Within r²SCAN, tetragonal Li4SO [P4/mmm] (remark: doubtful: it includes the strain energy of another functional's geometry) is found to have a mixing enthalpy with respect to Fm-3m Li2S and Fm-3m Li2O of 135.9 meV/atom.